DFT results

Q: What does r²SCAN+rVV10 give for La₁₁Rh₄In₉ (Cmmm) (species: In)?
A: The mean energy to give off all its In as a solid is 1.18 eV per In atom and the mass that it can give off as In is 34.8 %.